| compound | symmetry | system | method | remark | result | experiment |
|---|---|---|---|---|---|---|
| cubic CaTiO3 | Pm-3m | - | r²SCAN | - | lattice constant a 3.858 Å; density 3.930 g/cm³; mean distance to the nearest neighbour 2.089 Å; shortest distance from Ti to its first shell of neighbours 1.929 Å; longest distance from Ti to its first shell of neighbours 1.929 Å | a = 3.81 Å (E2_1 (perovskite type)); CaTiO3 (perovskite, Pnma): density = 4 g/cm³ (approximate) |
| Mn3Ni9Ga4 | P4/mmm | biaxial ε∥ = +0.8%, (001) plane | PET-OMat-S (machine-learned potential) | - | energy relative to the unstrained cell 0.465 meV/atom; mean in-plane stress, positive in tension 0.717 GPa | - |
| In3AlO6 | R3 | +5.4% shear strain between [1-100] and [0001] | PBE | - | energy relative to the unstrained cell 7.063 meV/atom; shear stress 3.450 GPa | - |
| Mg2CuPAs | P3m1 | - | PBE | - | formation energy -0.38 eV per atom | - |
| TaMoS4 | P-3m1 | - | r2SCAN+rVV10 | - | density of states within about 0.4 eV of the Fermi level 0.304 states/eV per atom | - |
| In4Ga2P3As3 | Cm | -0.75% uniaxial strain along [001] | PBEsol | - | longest distance from P to its first shell of neighbours 2.553 Å; mean transverse strain 0.199 % | - |
| Pt5Rh3 | I4/mmm | -0.5% biaxial strain in the (001) plane | PET-OMat-S (machine-learned potential) | - | energy relative to the unstrained cell 0.533 meV/atom; mean in-plane stress, positive in tension -1.205 GPa | - |
| Li2CdZnF6 | R3 | - | PBEsol | doubtful | hole mass (harmonic mean over directions) 3.303 m_e | - |
| Ta5V2Fe6 | R-3m | - | PBE | - | largest spin moment on one atom 1.360 μB | - |
| cubic BaCl2 | Fm-3m | - | PBE | - | computed smallest direct gap 5.612 eV | - |
| AlB2N3 | Cmcm | - | r2SCAN+rVV10 | - | computed band gap 3.82 eV | - |
| SnPb9Si6 | P3m1 | - | PET-MAD-S 1.6 (machine-learned potential) | - | volume 32.4 Å³ per atom | - |
| TlI | - | sheet, +0.5% biaxial strain in its plane | WC | - | hole mass (harmonic mean over directions) 0.349 m_e | - |
| Ta3VO10 | Pm | biaxial ε∥ = +3%, (001) plane | r²SCAN | - | lattice constant a 4.010 Å; lattice constant b 3.904 Å; lattice constant c 12.43 Å; density 6.434 g/cm³; mean distance to the nearest neighbour 1.841 Å; shortest distance from O to its first shell of neighbours 1.596 Å | - |
| Mg3CdZn2O6 | P3m1 | uniaxial strain ε = -1% along [11-20] | PBE | - | volume 13.0 Å³ per atom | - |
| Mn3CoB4 | Pm | - | PBE | - | magnetic moment 0.69 μB per atom | - |